PET-OMat-S+D3(BJ) (machine-learned potential) run on Pb3SnCs4Br12 (Im-3m) finished: formation energy = -1.5 eV per atom